Simulation summary

formula; space group; system; method; remark; defect formation energy [eV]
Zn7Se6Te; #44; point defect V_{Se}× (site 2 of 3), 28-atom simulation cell, with respect to the elemental phases; DFT-PBEsol; -; 3.49
AuSn3; #5; point defect Au_{i}×, 32-atom simulation cell, Sn-rich chemical potentials; GAM; doubtful: it includes the strain energy of another functional's geometry; 1.94
W2MoVSe8; #25; point defect v_{W}× (site 2 of 2), 24-atom simulation cell, with respect to the elemental phases; DFT (LDA); doubtful: it includes the strain energy of another functional's geometry; 4.98
La3Pt2NiIn3; #157; point defect Ni_{i}×, 27-atom simulation cell, with respect to the elemental phases; DFT-PBEsol; -; 1.15
FeRhNi2; #139; point defect Ni_{Fe}×, 36-atom simulation cell, with respect to the elemental phases; MACE-MPA-0 (machine-learned potential); -; 0.22
In4Ga3AlP8; Cm; neutral P vacancy (next to 1 Al and 3 In), 32-atom cell, from the pure elements; MACE-MPA-0 (machine-learned potential); -; 1.93
Ti3VC2N2; #8; point defect B_{i}×, 32-atom simulation cell, with respect to the elemental phases; AM05; doubtful: it includes the strain energy of another functional's geometry; 1.49
Cd4STe3; R3m; neutral Cd vacancy (site 3 of 4), 32-atom cell, from the pure elements; DFT-r2SCAN; -; 3.23